Computed values

With r2SCAN+SOC, we obtain for tetragonal BiO4Rb2Tl (space group I-4, No. 82) a r²SCAN energy gap with spin-orbit interaction of 1.01 eV.
Calculations on rhombohedral AuK2Rb3Sb2 (space group R-3m, No. 166) with r2SCAN+SOC yield a r²SCAN energy gap with spin-orbit interaction of 1.28 eV.
Calculations on monoclinic BrF6K3 (space group P2_1/c, No. 14) with r2SCAN+SOC yield a r²SCAN energy gap with spin-orbit interaction of 3.51 eV.
Calculations on KNa2SbF6 (space group R3) with r2SCAN+SOC yield a r²SCAN energy gap with spin-orbit interaction of 5.01 eV.
With r2SCAN+SOC, we obtain for SnSbS2Br (space group P21/m) a r²SCAN energy gap with spin-orbit interaction of 1.31 eV.
With r2SCAN+SOC, we obtain for MgSc2HfO6 (space group R3) a r²SCAN energy gap with spin-orbit interaction of 5.09 eV.
With r2SCAN+SOC, we obtain for C17H17N3O4 (space group P1) a r²SCAN energy gap with spin-orbit interaction of 3.09 eV.
Calculations on monoclinic C4H6B12Cs2I12N2 (space group C2/m, No. 12) with r2SCAN+SOC yield a r²SCAN energy gap with spin-orbit interaction of 2.06 eV.
Calculations on triclinic Ca4Ge4O20Ti3Zr (space group P-1, No. 2) with r2SCAN+SOC yield a r²SCAN energy gap with spin-orbit interaction of 3.42 eV.
Calculations on triclinic C19H16N2OS (space group P1, No. 1) with r2SCAN+SOC yield a r²SCAN energy gap with spin-orbit interaction of 2.01 eV.
With r2SCAN+SOC, we obtain for tetragonal Bi3O2Se3 (space group I4/mmm, No. 139) a r²SCAN energy gap with spin-orbit interaction of 0.14 eV.
Calculations on triclinic C16H26FeSe2Si2 (space group P-1, No. 2) with r2SCAN+SOC yield a r²SCAN energy gap with spin-orbit interaction of 3.20 eV.